Simulation summary

formula; case; functional; remark; ⁷⁵As nuclear quadrupole coupling constant [MHz]
zinc blende GaAs; Ag_Ga center, charge -1, spin 1/2, about C1 symmetry, nucleus: As with 4 Ga at 2.45 to 2.47 Å, 3.95 Å from the atom with the most spin; DD-PBE0 on HSE06 geometries; "sensitive to the k-mesh; rough, as it's sensitive to the k-mesh"; -6.48